## Al$_{6}$CoRu$_{5}$ (P4/mmm, tetragonal), neutral $\mathrm{N_{i}}$, 24-atom cell
DFT-HSE06 results
density of states within about 0.4 eV of the Fermi level: 0.359 states/eV per atom